First-principles data

Within DFT-PBEsol, tetragonal Ba3ZrTi2O9 (P4mm, tetragonal) (-1.2% biaxial strain in the (001) plane) is found to have an average volume per atom of 13.3 Å^3/atom.